Simulation summary

According to GFN1-xTB (tight binding), NbW₃S₂Se₆ in P3m1, trigonal (remark: without LO-TO splitting) has a maximum zone-center phonon frequency (no LO-TO splitting) of 413 cm^-1.
At the r²SCAN level, Lu2AsBi in R-3m shows a unit-cell edge length a of 4.169 Å, a c lattice constant of 20.80 Å, a theoretical density of 10.08 g/cm³, a ⟨d_NN⟩ of 2.922 Å, a shortest As–neighbor distance in the first coordination shell of 2.874 Å and a maximum first-shell As–neighbour separation r_max of 2.874 Å.